Simulation summary

When the reaction N-H* + GaMe3 → N-GaMe2* + CH4 (first ligand exchange) on (101) face of α-cristobalite (SiO₂) bearing 4.9 NH₂ per square nanometre (in-plane supercell area of 1.63 nm²) is calculated with transition-state theory on HSE06-D3(BJ)//r2SCAN+rVV10 with a CCSD(T) cluster correction (remark: r2SCAN+rVV10 missed its lab check on barriers; the surface is metastable, as it has a lower form), the log10 of the rate constant of crossing the barrier in s⁻¹ (from the adsorbed state, 400 °C) is 1.3.